Compound & Symmetry & System & Method & Result \\
\hline
Sc2B & P-6m2 & - & r2SCAN meta-GGA & mean atomic volume 17 Å3/atom \\
Ti₂TaVN₆ & P4mm & no spin & r2SCAN meta-GGA & ΔEf -1.3 eV per atom \\